rev-vdW-DF2//r²SCAN+rVV10 predicts that the reaction SiH3* → SiH3(g) (desorption of a radical) at a surface Si atom on 4H-SiC(112̄0) with all other sites capped by H (a neighbouring C bears H, 1.07 nm² cell) (remark: not checked against measurements) has a desorption energy (E_des) of 3.10 eV.